DFT results

| formula | symmetry | functional | remark | formation energy [eV/atom] |
|---|---|---|---|---|
| ZnCuAgSiTe4 | No. 82 | HSE06 | doubtful: it includes the strain energy of another functional's geometry | -0.28 |
| IrCa2H5 | No. 107 | PBEsol | - | -0.68 |